Simulation summary

3-hexyne adsorbed on diamond(100)-(2×1), with one H on each dimer atom, molecular adsorbate, areal density 0.99 nm⁻² / r²SCAN+rVV10 (remark: not checked against measurements) / adsorption energy (negative if bound): -0.52 eV
Al(acac)I2 adsorbed on Al/Rh-terminated RhAl(110), acac: acetylacetonate / RPBE//rev-vdW-DF2 (remark: the same calculation in rev-vdW-DF2 missed its lab check; an adsorbate has partly split; some starts fell apart, so it may be short-lived) / adsorption energy E$_{ads}$ (negative = bound): -1.47 eV / formation energy with Al(s), CH$_{4}$(g), H$_{2}$O(g), HI(g) and H$_{2}$(g) as reference species: 1.05 eV
Br$_{2}$ on Ir(111) precovered with 0.25 ML O in fcc sites, (2×2) cell, molecular adsorbate, areal density 0.98 nm⁻² / rev-vdW-DF2 (remark: not checked against measurements; at best metastable, as a reacted form is lower in r2SCAN+rVV10) / adsorption energy (negative if bound): -1.17 eV
MeOH adsorbed on fluorinated bixbyite In2O3(111), with 3.4 bridging F per nm², coverage 0.56 per nm², intact / RPBE-D3//r²SCAN+rVV10 (remark: not checked against measurements) / adsorption energy (negative if bound): -0.99 eV
adsorbed Si(NCO)$_{4}$ on hydroxylated alpha-Al$_{2}$O$_{3}$(0001), 15.3 bridging OH/nm², molecular adsorbate, areal density 0.73 nm⁻² / rev-vdW-DF2//r²SCAN+rVV10 (remark: not checked against measurements) / adsorption energy (negative if bound): -0.80 eV
(CH3)2AlCl adsorbed on unterminated W(110), molecular adsorbate, areal density 0.88 nm⁻² / rev-vdW-DF2 (remark: the same calculation in r2SCAN+rVV10 missed its lab check; counts from the monomer, though the vapour can be largely dimers; at best metastable, as a reacted form is lower in r2SCAN+rVV10) / adsorption energy (negative if bound): -2.07 eV
SF$_{6}$ on α-quartz SiO$_{2}$(0001) with 9.7 geminal silanols per nm², molecular adsorbate, areal density 0.70 nm⁻² / rev-vdW-DF2//r²SCAN+rVV10 (remark: the same calculation in r2SCAN+rVV10 missed its lab check) / adsorption energy (negative if bound): -0.19 eV
CoCp2 adsorbed on bare monoclinic HfO2(-111), molecular adsorbate, areal density 0.76 nm⁻² / ωB97M-V//r²SCAN+rVV10 (remark: not checked against measurements) / adsorption energy (negative if bound): -1.15 eV
Pt(MeCp)Me3 adsorbed on bare TiN(100), molecular adsorbate, areal density 0.86 nm⁻² / vdW-DF2 (remark: the same calculation in r2SCAN+rVV10 missed its lab check; partly dissociated, with a bond stretched by over 18%) / adsorption energy (negative if bound): -1.71 eV
BuSH adsorbed on hydroxylated anatase TiO2(001), with 4.7 terminal OH per nm², coverage 0.78 per nm², intact / HSE06-D3//r²SCAN+rVV10 (remark: not checked against measurements; the real surface's reconstruction is left out) / adsorption energy (negative if bound): -0.90 eV
N$_{2}$H$_{4}$ on the (110) surface of molybdenum / optB88-vdW//rev-vdW-DF2 (remark: the same calculation in rev-vdW-DF2 missed its lab check) / adsorption energy E$_{ads}$ (negative = bound): -1.71 eV / formation energy relative to NH$_{3}$(g) and H$_{2}$(g): 0.17 eV
HfCl$_{4}$ adsorbed on H-terminated Si(110), with one H on each top Si atom, molecular adsorbate, areal density 0.80 nm⁻² / ωB97M-V//r²SCAN+rVV10 (remark: not checked against measurements) / adsorption energy (negative if bound): -0.46 eV
WF$_{6}$ on the bare (0001) facet of hexagonal La$_{2}$O$_{3}$, molecular adsorbate, areal density 0.83 nm⁻² / RPBE-D3//r²SCAN+rVV10 (remark: not checked against measurements; a bond of the surface opens) / adsorption energy (negative if bound): -1.76 eV
Al(N(CH3)2)2(acac) adsorbed on Al-terminated RuAl(100), acac: acetylacetonate / r²SCAN+rVV10//rev-vdW-DF2 (remark: the same calculation in rev-vdW-DF2 missed its lab check) / adsorption energy E$_{ads}$ (negative = bound): -3.45 eV / formation energy with Al(s), CH$_{4}$(g), H$_{2}$O(g), NH$_{3}$(g) and H$_{2}$(g) as reference species: 4.44 eV
AlMe2Cl adsorbed on 4H-SiC(0001), with one H on each top Si atom, coverage 1.02 per nm², intact / r²SCAN+rVV10 (remark: not checked against measurements; counts from the monomer, though the vapour can be largely dimers) / adsorption energy (negative if bound): -0.38 eV
F* on clean Ge(100) (asymmetric-dimer p(2×2) phase), coverage of 0.78 nm⁻² / r²SCAN+rVV10 (remark: this method missed its lab check) / adsorption energy (negative if bound): -4.52 eV / E$_{ad}$ referenced to 0.5 F$_{2}$: -3.66 eV
AlBrI$_{2}$ adsorbed on the (110) facet of Al$_{3}$Ta with Al as the terminating layer / RPBE//rev-vdW-DF2 (remark: the same calculation in rev-vdW-DF2 missed its lab check) / adsorption energy E$_{ads}$ (negative = bound): -1.56 eV / formation energy ΔE$_{f}$ with respect to solid aluminum and gaseous HBr, HI and H$_{2}$: -4.32 eV
adsorbate cyclo[CH$_{2}$CH$_{2}$CH$_{2}$CH$_{2}$CH$_{2}$] on a CoSi(100) slab with Co and Si both in the terminating layer / RPBE//rev-vdW-DF2 (remark: the same calculation in rev-vdW-DF2 missed its lab check) / adsorption energy E$_{ads}$ (negative = bound): 0.21 eV / formation energy relative to CH$_{4}$(g) and H$_{2}$(g): 4.31 eV
Si2H6 adsorbed on Ru(0001) precovered with 11.8 Si per nm², 1.02 nm² cell / RPBE//rev-vdW-DF2 (remark: the same calculation in rev-vdW-DF2 missed its lab check on clean surfaces; the layer has a lower arrangement that the search missed) / adsorption energy E$_{ads}$ (negative = bound): 0.22 eV
HF adsorbed on the (10-12) facet of TaSi$_{2}$ with Si as the terminating layer / r²SCAN+rVV10//rev-vdW-DF2 (remark: the same calculation in rev-vdW-DF2 missed its lab check) / adsorption energy E$_{ads}$ (negative = bound): -0.23 eV
O3 adsorbed on Rh(111) precovered with 6.0 O per nm², 1.01 nm² cell / optB88-vdW//rev-vdW-DF2 (remark: the same calculation in rev-vdW-DF2 missed its lab check on clean surfaces; an adsorbed state may be short-lived; it may split as it lands) / adsorption energy E$_{ads}$ (negative = bound): -2.32 eV
SiMe3F adsorbed on Si0.5Ge0.5(100)-(2×1), with one H on each dimer atom, molecular adsorbate, areal density 0.82 nm⁻² / RPBE-D3//r²SCAN+rVV10 (remark: not checked against measurements; one random arrangement of the alloy) / adsorption energy (negative if bound): -0.33 eV
SiH$_{3}$Cl/C54-TiSi$_{2}$(131) (Si/Ti-terminated, axis convention a < b < c) / RPBE//rev-vdW-DF2 (remark: the same calculation in rev-vdW-DF2 missed its lab check; some starts fell apart, so it may be short-lived) / adsorption energy E$_{ads}$ (negative = bound): -0.70 eV / formation energy relative to SiH$_{4}$(g), HCl(g) and H$_{2}$(g): -1.39 eV
octafluorocyclobutane adsorbed on bare rutile SnO2(110), molecular adsorbate, areal density 0.78 nm⁻² / rev-vdW-DF2//r²SCAN+rVV10 (remark: not checked against measurements; depends on the slab's thickness) / adsorption energy (negative if bound): -0.44 eV
aniline adsorbed on bare Ta(110), coverage 0.81 per nm², intact / rev-vdW-DF2 (remark: the same calculation in r2SCAN+rVV10 missed its lab check) / adsorption energy (negative if bound): -3.17 eV
ZrCp(NMe2)3 adsorbed on hydroxylated wurtzite ZnO(10-10), with 3.0 terminal OH, 3.0 bridging OH and 3.0 H2O per nm², molecular adsorbate, areal density 0.75 nm⁻² / RPBE-D3//r²SCAN+rVV10 (remark: not checked against measurements; at best metastable, as a reacted form is lower in r2SCAN+rVV10) / adsorption energy (negative if bound): -0.93 eV
MoOI$_{4}$ adsorbed on the (110) facet of Mo$_{3}$Si with Si as the terminating layer / r²SCAN+rVV10//rev-vdW-DF2 (remark: the same calculation in rev-vdW-DF2 missed its lab check) / adsorption energy E$_{ads}$ (negative = bound): -4.62 eV / formation energy ΔE$_{f}$ with respect to solid molybdenum and gaseous HI, H$_{2}$O and H$_{2}$: -5.52 eV
TaCl$_{5}$ adsorbed on a freestanding MoS$_{2}$ monolayer with one S vacancy per 16 top-layer S sites, molecular adsorbate, areal density 0.72 nm⁻² / rev-vdW-DF2//r²SCAN+rVV10 (remark: not checked against measurements) / adsorption energy (negative if bound): -0.54 eV
SeEt2 adsorbed on bare Cu(111), coverage 1.14 per nm², intact / rev-vdW-DF2 (remark: the same calculation in r2SCAN+rVV10 missed its lab check) / adsorption energy (negative if bound): -1.06 eV
HI adsorbed on hydroxylated monoclinic ZrO2(-111), with 4.5 bridging OH per nm², coverage 0.75 per nm², intact / RPBE-D3//r²SCAN+rVV10 (remark: not checked against measurements; at best metastable, as a reacted form is lower in r2SCAN+rVV10) / adsorption energy (negative if bound): -0.38 eV
ScI$_{3}$ on Al/Sc-terminated Al$_{3}$Sc(111) / optB88-vdW//rev-vdW-DF2 (remark: the same calculation in rev-vdW-DF2 missed its lab check) / adsorption energy E$_{ads}$ (negative = bound): -3.65 eV / E$_{form}$ (ref. Sc(s), HI(g), H$_{2}$(g)): -7.86 eV
SiH$_{2}$F$_{2}$ adsorbed on Si-terminated PtSi(011) (axes b < a < c) / optB88-vdW//rev-vdW-DF2 (remark: the same calculation in rev-vdW-DF2 missed its lab check) / adsorption energy E$_{ads}$ (negative = bound): -0.31 eV / formation energy relative to HF(g), SiH$_{4}$(g) and H$_{2}$(g): -2.89 eV